Simulation summary

Compound & Symmetry & System & Method & Positron lifetime with Ta1 missing [ps] \\
\hline
WTa$_5$ & C2/m, No. 12 & vacancy: Ta1 & r²SCAN, with the LDA for the positron, unrelaxed & 206 \\